[r2SCAN meta-GGA] N vacancy in a sandwich of amorphous HfO2 between TaN(001) electrodes, site in the electrode's interface layer (interface 1), CN(Hf) = 1, CN(Ta) = 5, 8.0×10¹³ cm⁻² (remark: one site in one model): shortest distance across the vacancy, Ta-Ta = 2.88 Å